Computed values

Formula	Symmetry	Functional	Theoretical E<sub>g</sub> (direct) [eV]
AgCuO<sub>10</sub>S<sub>4</sub>	P-1, #2	HISS	0.355